Bi3Os3O11 (space group Pn-3) by GGA-PBEsol => formation energy from the elements -1.19 eV/atom
Sn2Ge2Sb5 (space group R-3m) by r2SCAN+rVV10 => formation energy from the elements 0.03 eV/atom
orthorhombic Fe₂W₂O₉ (space group Cmc2₁) by HSE => calculated E_g 3.26 eV
monoclinic ErH₂(BH₄) (space group P2₁/c), spin-restricted by r2SCAN+rVV10 => atomic volume 8.3 Å3/atom
trigonal FeCo₂Pd₃ (space group P3̄m1) by r²SCAN => density ρ 10.24 g/cm3, decomposition energy ΔE_d (compound minus competing phases) 81 meV atom⁻¹, cohesive energy E_c 4.43 eV/atom, D(E_F) 0.54 per eV per atom
orthorhombic gallium oxide (space group Cmc2₁) by r2SCAN+rVV10 => incompressibility 53 GPa; vs measured: Ga2O3 (β, C2/m): bulk modulus 185 GPa (298 K, Voigt average of measured single-crystal stiffnesses)
rhombohedral TaNi₄CuZn₂Al₂ (space group R3̄m) by r²SCAN => G 50 GPa, Young's modulus of elasticity 137 GPa
tetragonal Cu₂ZrO₄ (space group I4₁/a) by r²SCAN => magnetic moment 0.00 Bohr magnetons per atom
rhombohedral ScZrS₂ (space group R3̄m) by r2SCAN+rVV10 => average voltage vs. Li down to 0.05 V 0.24 V, lithium storage capacity with a lower cutoff voltage of 0.05 V 535 mAh/g, ΔV/V_0 after Li uptake to a lower cutoff of 0.05 V 97 %
monoclinic TiNi₅Ge (space group Cm) by r²SCAN => formation energy from the elements -0.32 eV/atom
monoclinic Na₁₁Cu₇O₁₂ (space group Cm) by r2SCAN+U => atomic volume 12.0 Å3/atom
hexagonal SrTl₂ (space group P6₃/mmc) by r²SCAN => formation energy from the elements -0.45 eV/atom
rhombohedral Fe₃GaAs₂ (space group R3̄m) by r²SCAN => G 40 GPa, Young's modulus of elasticity 107 GPa
tetragonal TiTaFe₄Sn₂ (space group P4/mmm) by r²SCAN => largest local moment 2.04 Bohr magnetons, magnetic polarization J 0.00 T, magnitude of the spin polarization at the Fermi level 0.00 %
orthorhombic NbCrSn₄(0 1 0) surface (space group F222) by GGA-PBEsol => surface energy per unit area 1.18 J/m²
monoclinic BiAsS₃ (space group P2₁/c) by r2SCAN+rVV10 => density ρ 5.01 g/cm3, decomposition energy ΔE_d (compound minus competing phases) 71 meV atom⁻¹, cohesive energy E_c 3.21 eV/atom